Crystal; Space group; Case; Theory; Remark; Result
amorphous SiO2 with 4.1 OH per nm²; -; "C atom (in a molecule with no bond to the surface; bonded to 3 H and C) of intact adsorbed Si(nPr)(OMe)3, coverage 0.69 per nm²"; r2SCAN on r2SCAN+rVV10 geometries; "one small patch, and a learned potential made the glass; the surface is metastable, as it has a lower form"; "ground-state Bader charge of C 0.01 e; Bader atomic charge q(C) in the core-hole final state, hole charge counted -1.13 e; adsorbate Bader electron gain in the core-hole state (overstates charge transfer) 0.06"
Mo(110)-(2×1)-O (θ = 1/2, 3-fold hollow sites); -; "C atom (bonded to H and 2 C; one of 5 alike) of intact adsorbed aniline, θ = 0.89 nm⁻²"; r2SCAN on r2SCAN+rVV10 geometries; -; "ground-state Bader charge of C -0.01 e; Bader atomic charge q(C) in the core-hole final state, hole charge counted -1.24 e; adsorbate Bader electron gain in the core-hole state (overstates charge transfer) 0.61; initial-state C 1s CLS range over like atoms (max − min) 0.19 eV"
clean Si(100)-p(2×2) with buckled dimers; -; "C atom (bonded to 2 H and C, and to Si of the surface; one of 2 alike) of intact adsorbed C2H4, θ = 0.85 nm⁻²"; r2SCAN on r2SCAN+rVV10 geometries; -; "ground-state Bader charge of C -0.68 e; Bader atomic charge q(C) in the core-hole final state, hole charge counted -1.33 e; adsorbate Bader electron gain in the core-hole state (overstates charge transfer) 0.40; initial-state C 1s CLS range over like atoms (max − min) 0.11 eV"
pristine Ru(0001); -; C atom (bonded to 3 H and C) of intact adsorbed acetic acid, θ = 0.99 nm⁻²; r2SCAN on r2SCAN+rVV10 geometries; -; ground-state Bader charge of C 0.07 e
TiO2(001) (anatase, hydroxylated, terminal OH at 4.7 nm⁻²); -; "C atom (in C4H12N, which has no bond to the surface; bonded to 2 H and 2 C; one of 2 alike) of reacted BuNH2 (turned into C4H12N (with H from the slab, with no bond to the surface)), θ = 0.78 nm⁻²"; r2SCAN on r2SCAN+rVV10 geometries; "the real surface's full reconstruction is left out; other products may be lower"; "ground-state Bader charge of C 0.10 e; Bader atomic charge q(C) in the core-hole final state, hole charge counted -1.04 e; adsorbate Bader electron gain in the core-hole state (overstates charge transfer) 0.06; initial-state C 1s CLS range over like atoms (max − min) 0.24 eV"
amorphous Si3N4 with 4.3 NH2 and 4.3 NH per nm²; -; "C atom (bonded to H, N and C; one of 2 alike) of intact adsorbed pyridine, coverage 0.86 per nm²"; r2SCAN on r2SCAN+rVV10 geometries; "one small patch, and a learned potential made the glass; the surface is metastable, as it has a lower form"; "ground-state Bader charge of C 0.49 e; initial-state C 1s CLS range over like atoms (max − min) 0.18 eV"
hydroxylated monoclinic HfO2(-111), with 2.3 terminal OH and 2.3 bridging OH per nm²; -; C atom (bonded to 3 C) of intact adsorbed benzaldehyde, coverage 0.76 per nm²; r2SCAN on r2SCAN+rVV10 geometries; -; "ground-state Bader charge of C -0.10 e; Bader atomic charge q(C) in the core-hole final state, hole charge counted -1.24 e; adsorbate Bader electron gain in the core-hole state (overstates charge transfer) 0.13"
gaseous (bis(trimethylsilyl)amido)diethylindium (InEt2(hmds)); -; "C atom (bonded to 3 H and C; one of 2 alike), free gas-phase molecule"; r2SCAN on r2SCAN+rVV10 geometries; -; "ground-state Bader charge of C 0.04 e; Bader atomic charge q(C) in the core-hole final state, hole charge counted -1.10 e"
bare CoSi2(111), ending in a Si-Co-Si trilayer; -; "C atom (bonded to 2 H and C, and to Si of the surface; one of 2 alike) of intact adsorbed C2H4, coverage 0.91 per nm²"; r2SCAN on r2SCAN+rVV10 geometries; -; "ground-state Bader charge of C -0.60 e; Bader atomic charge q(C) in the core-hole final state, hole charge counted -1.31 e; adsorbate Bader electron gain in the core-hole state (overstates charge transfer) 0.53"
hydroxylated α-Al2O3 (0001) facet with bridge-bonded OH at a surface concentration of 15.3/nm²; -; "C atom (bonded to 3 H and Al; one of 2 alike) of intact adsorbed AlMe2(OiPr), θ = 0.73 nm⁻²"; r2SCAN on r2SCAN+rVV10 geometries; -; "ground-state Bader charge of C -0.70 e; Bader atomic charge q(C) in the core-hole final state, hole charge counted -1.34 e; adsorbate Bader electron gain in the core-hole state (overstates charge transfer) 0.08; initial-state C 1s CLS range over like atoms (max − min) 0.08 eV"
AlN (10-10) face with all top aluminum sites singly occupied by NH2 and all top nitrogen sites singly occupied by hydrogen; -; "C atom (in C3H9AlNO; bonded to 3 H and C; one of 2 alike) of the adsorbed product of the step N-AlMe(OiPr)* + NH3 → N-Al(NH2)(OiPr)* + CH4 (earlier: AlMe2(OiPr) monomer binds at N-H and loses Me as CH4), θ = 1.08 nm⁻²"; r2SCAN on r2SCAN+rVV10 geometries; the product may have lower forms; "ground-state Bader charge of C 0.00 e; Bader atomic charge q(C) in the core-hole final state, hole charge counted -1.10 e; adsorbate Bader electron gain in the core-hole state (overstates charge transfer) 0.09; initial-state C 1s CLS range over like atoms (max − min) 0.06 eV"
bare Cu(111); -; "C atom (bonded to H, C and N; 3.0 Å above the adsorbate-free surface's top heavy atom) of intact adsorbed imidazole, coverage 1.14 per nm²"; r2SCAN on r2SCAN+rVV10 geometries; the hole is probably overscreened in this small cell; "Bader atomic charge q(C) in the core-hole final state, hole charge counted -0.80 e; adsorbate Bader electron gain in the core-hole state (overstates charge transfer) 0.61"
amorphous InGaZnO4 with 6.9 OH per nm²; -; C atom (bonded to O, and to O and Ga of the surface) of intact adsorbed CO, coverage 0.86 per nm²; r2SCAN on r2SCAN+rVV10 geometries; "one small patch, and a learned potential made the glass; the surface is metastable, as it has a lower form; at best metastable, as a reacted form is lower; a bond of the surface opens"; ground-state Bader charge of C 1.32 e
bare Rh(111); -; "C atom (bonded to 3 H and C; 3.4 Å above the adsorbate-free surface's top heavy atom; one of 3 alike) of intact adsorbed Si(OEt)4, coverage 1.01 per nm²"; r2SCAN on r2SCAN+rVV10 geometries; -; "ground-state Bader charge of C 0.01 e; initial-state C 1s CLS range over like atoms (max − min) 0.13 eV"
bare cubic TaN(100), distorted; -; "C atom (bonded to 3 H and N; one of 2 alike) of intact adsorbed SiMe3(NMe2), coverage 0.65 per nm²"; r2SCAN on r2SCAN+rVV10 geometries; "the thin slab distorts; the surface is metastable, as it has a lower form; at best metastable, as a reacted form is lower"; ground-state Bader charge of C 0.30 e
Ir(111), with a quarter layer of O in fcc hollows (2×2); -; C atom (bonded to 2 H, C and S) of intact adsorbed BuSH, coverage 0.98 per nm²; r2SCAN on r2SCAN+rVV10 geometries; -; "ground-state Bader charge of C -0.10 e; Bader atomic charge q(C) in the core-hole final state, hole charge counted -1.09 e; adsorbate Bader electron gain in the core-hole state (overstates charge transfer) 0.53"
clean TiN(100); -; C atom (bonded to 2 H and 2 C) of intact adsorbed EtCOOH, θ = 0.86 nm⁻²; r2SCAN on r2SCAN+rVV10 geometries; at best metastable, as a reacted form is lower; ground-state Bader charge of C 0.09 e
gaseous pyrrole; -; "C atom (bonded to H, N and C; one of 2 alike), free gas-phase molecule"; r2SCAN on r2SCAN+rVV10 geometries; -; "ground-state Bader charge of C 0.35 e; Bader atomic charge q(C) in the core-hole final state, hole charge counted -0.74 e"
4H-SiC; P63mc; B on Si's site next to interstitial O, 4H polytype, charge -1, on the Si site with 4 C at 1.89 to 1.90 Å, atom: C with 1 O at 1.42 Å and 3 Si at 1.85 to 1.86 Å, 1.4 Å from the defect; r2SCAN; -; "ground-state Bader charge of C -1.52 e; change in C Bader charge relative to the perfect crystal 1.21 e"
bare NiSi(010), in the setting Pnma, whose b is the shortest axis; -; C atom (bonded to 2 O, and to Si of the surface) of intact adsorbed CO2, coverage 0.89 per nm²; r2SCAN on r2SCAN+rVV10 geometries; "the thin slab distorts; the surface is metastable, as it has a lower form"; "ground-state Bader charge of C 1.03 e; Bader atomic charge q(C) in the core-hole final state, hole charge counted 0.19 e; adsorbate Bader electron gain in the core-hole state (overstates charge transfer) 0.80"
pristine W(110); -; "C atom (bonded to 3 C and Ru; one of 3 alike) of intact adsorbed (2,4-dimethylpentadienyl)(ethylcyclopentadienyl)ruthenium, θ = 0.88 nm⁻²"; r2SCAN on r2SCAN+rVV10 geometries; partly dissociated, with a bond stretched by over 18%; "ground-state Bader charge of C -0.07 e; Bader atomic charge q(C) in the core-hole final state, hole charge counted -1.15 e; adsorbate Bader electron gain in the core-hole state (overstates charge transfer) 0.85; initial-state C 1s CLS range over like atoms (max − min) 0.35 eV"
bare C54-phase TiSi2(001); -; "C atom (bonded to H and 2 C; one of 4 alike) of intact adsorbed RuCp2, θ = 0.64 nm⁻²"; r2SCAN on r2SCAN+rVV10 geometries; "the thin slab distorts; the surface is metastable, as it has a lower form; partly dissociated, with a bond stretched by over 18%"; "ground-state Bader charge of C -0.09 e; initial-state C 1s CLS range over like atoms (max − min) 0.07 eV"
Si0.5Ge0.5(100)-(2×1):H with one H per dimer atom; -; "C atom (in C2H5O2; bonded to 3 H and C) of reacted acetic acid (turned into C2H5O2 (with H from the slab, on Si)), θ = 0.82 nm⁻²"; r2SCAN on r2SCAN+rVV10 geometries; "one random arrangement of the alloy; other products may be lower"; "ground-state Bader charge of C 0.01 e; Bader atomic charge q(C) in the core-hole final state, hole charge counted -1.08 e; adsorbate Bader electron gain in the core-hole state (overstates charge transfer) 0.12"
gaseous butylphosphonic acid (BuPO3H2); -; "C atom (bonded to 2 H and 2 C; C-C 1.52 Å), free gas-phase molecule"; r2SCAN on r2SCAN+rVV10 geometries; -; "ground-state Bader charge of C 0.07 e; Bader atomic charge q(C) in the core-hole final state, hole charge counted -1.07 e"